Task: estimate the r²SCAN+D3(BJ) result for trigonal Pt$_5$SSe$_6$Te$_3$ in #156 (-1% biaxial strain in the (0001) plane).
Answer: cell length a 3.770 Å, theoretical density 9.346 g/cm3, nearest-neighbor distance averaged over all atoms 2.548 Å, shortest bond length from Pt to its first coordination sphere 2.457 Å and d$_{max}$ from Pt to its first coordination shell 2.652 Å

Task: estimate the DFT-r2SCAN result for orthorhombic RhIr in #47 (-1% uniaxial strain along [001]).
Answer: d$_{max}$ from Rh to its first coordination shell 2.710 Å and mean transverse strain ε$_{trans}$ 0.234 %